With PBE+D3(BJ), we obtain for monoclinic ordered Ge0.5Si0.5O2 (space group #14) a theoretical band gap of 2.85 eV.

Calculations on the (100) surface of Co2ZrSi2 (space group I4/mmm) (5.6 Å film) with GGA-PBEsol yield a ⟨d_NN⟩ of 2.321 Å, a geometric slab thickness excluding atomic radii of 3.984 Å and a shortest nearest-neighbor distance of 2.170 Å.

With r²SCAN, we obtain for C14 SrMg2 an average DOS within approximately ±0.4 eV of the Fermi level of 0.722 states/eV per atom.

With GGA-PBEsol, we obtain for the (100) surface plane of orthorhombic TaW2 (space group #69) (4.8 Å film) (remark: doubtful: the cells may differ in a second way, such as a distortion that only some of them made, so their differences needn't come from the stated change) a work function φ of 4.12 eV.

Calculations on BaSrZrTiO6 (space group F-43m) with r²SCAN (remark: doubtful: the cell and its end members may not have kept one structure) yield a BaSrTi2O6–BaSrZr2O6 mixing energy (R3m endmembers as reference) of -0.400 meV atom⁻¹.

With GGA-PBEsol, we obtain for orthorhombic ordered Al0.5In0.5As0.25Sb0.75 (space group #35) a volumetric mass density of 5.002 g/cm^3, a ⟨d_NN⟩ of 2.613 Å, a unit cell dimension a of 8.775 Å, a b-axis length of 8.807 Å, a c of 6.218 Å and an average distance d_avg from In to the 4 nearest atoms of 2.759 Å.

Calculations on the (110) surface plane of chalcopyrite AgInSe2 (8.8 Å film) with GGA-PBE yield a VBM depth below vacuum of 5.61 eV.

With r2SCAN+rVV10, we obtain for the (010) surface plane of orthorhombic ordered Hf0.5Ti0.5Ge (space group #38) (7.6 Å film) (remark: doubtful: it includes the strain energy of another functional's geometry) a specific surface energy of 1.88 J/m2.

With GGA-PBE, we obtain for the (100) surface of GaAl2P3 (space group I-4m2) (3.9 Å film) a ⟨d_NN⟩ of 2.301 Å, a geometric slab thickness excluding atomic radii of 3.731 Å and a shortest nearest-neighbor distance of 2.300 Å.

Calculations on orthorhombic ordered MgZnSi0.5Ge0.5O4 (space group #44) with DFT-LDA yield a harmonic mean of the directional hole effective masses of 1.129 m0.

With LDA (VWN), we obtain for Al replacing Ta in 1T-TaSe2 (space group #164) (under -3% of biaxial strain in the (0001) plane, 25% Al) an average DOS within approximately ±0.4 eV of the Fermi level of 0.310 states/eV per atom.

With MACE-MPA-0 (machine-learned potential), we obtain for a neutral W interstitial in trigonal Hf3WAl2C2 (space group #156) (32-atom cell, from the pure elements) a formation enthalpy of 1.66 eV.